First-principles data

At the HSE level, RhTa (space group Cmcm) (remark: doubtful: it includes the strain energy of another functional's geometry) shows an E_f of -0.62 eV per atom.
At the MACE-MPA-0 (machine-learned potential) level, YAsO₃ (space group R3m) shows an E_f of -2.55 eV per atom.
According to r2SCAN+rVV10, Cu₂NiFe (space group P4mm) has an E_f of 0.03 eV per atom.
According to BEEF-vdW, Cu₄TiLi (space group F4̄3m) has an E_f of 0.02 eV per atom.
According to r2SCAN-L, W3V2C5 (space group P-6m2) has an E_f of -0.20 eV per atom.
At the HSE level, NiCoRu₂Y₈ (space group P422) shows an E_f of -0.22 eV per atom.
At the GGA-PBEsol level, Sr2AuSi (space group Amm2) shows an E_f of -0.56 eV per atom.
According to OFR2, La₄Se₃O₄ (space group Amm2) has an E_f of -3.02 eV per atom.
At the SevenNet-l3i5 (machine-learned potential) level, SnMg₂GeSe₆ (space group R3) shows an E_f of -0.55 eV per atom.
At the PET-MAD-S 1.6 (machine-learned potential) level, NaAlS2 (space group R-3m) shows an E_f of -1.15 eV per atom.
At the LDA level, Al₆In₂AgZn (space group Amm2) shows an E_f of 0.06 eV per atom.
At the SevenNet-0 (machine-learned potential) level, Ga₂CuLiS₄ (space group I4̄) shows an E_f of -0.81 eV per atom.
At the GGA-PBEsol level, Au₃K₃P₂ (space group R3̄m) shows an E_f of -0.47 eV per atom.
According to HSE, In₄NAs₂Bi (space group P3m1) has an E_f of 0.08 eV per atom.
At the LDA level, AlIn₂ScN₄ (space group C2/m) (remark: doubtful: it includes the strain energy of another functional's geometry) shows an E_f of -0.85 eV per atom.
At the GGA-PBEsol level, W8Hg (space group I4/mmm) shows an E_f of 0.28 eV per atom.